Calculated properties

We ran GGA-PBEsol on trigonal Pb2CaS3 (P-3m1, #164) and found that its compression modulus is 61 GPa.